Computed values

compound & space group & system & functional & remark & result \\
\hline
tetragonal TaRu$_{8}$ & I4/mmm, no. 139 & uniaxial strain ε = +1% along [001] & r²SCAN & - & volume 14.1 Å³/atom \\
trigonal CsCaSbCl$_{6}$ & P312, no. 149 & (0001) biaxial strain, ε$_{∥}$ = +1%, ε$_{⊥}$ = 0 & r²SCAN & - & calculated smallest direct gap 3.905 eV \\
orthorhombic V$_{2}$Se$_{5}$ & Pmmn, no. 59 & - & r²SCAN+D3(BJ) & - & onset of strong absorption (10 per μm) 0.749 eV; reflectance at 589 nm 38.94 %; refractive index at 589 nm 3.457; extinction coefficient at 589 nm 1.667; refractive index at 193 nm 0.997; extinction coefficient at 193 nm 0.983 \\
tetragonal Ti$_{4}$FeAu$_{3}$ & P4/mmm, no. 123 & +0.75% (110) biaxial strain & SevenNet-0 (machine-learned potential) & - & volume 16.1 Å³/atom \\
Ti3Sn2N5 & C2/m & - & r²SCAN & - & lattice constant a 12.27 Å; lattice constant b 3.095 Å; lattice constant c 7.774 Å; density 5.992 g/cm³; mean distance to the nearest neighbour 2.022 Å; β of the conventional cell 122.1 ° \\
monoclinic C$_{12}$Cl$_{8}$N$_{4}$S$_{2}$ & C2/m, no. 12 & - & LDA & doubtful: it includes the strain energy of another functional's geometry & formation energy 0.16 eV/atom \\
rhombohedral RuAgF$_{6}$ & R-3, no. 148 & uniaxial strain ε = -1.2% along [0001] & GGA-PBEsol & - & net magnetic moment 0.38 μB/atom \\
Ti2InN & P63/mmc & +1.6% biaxial strain in the (10-10) plane & WC & - & density of states within about 0.2 eV of the Fermi level 0.552 states/eV per atom \\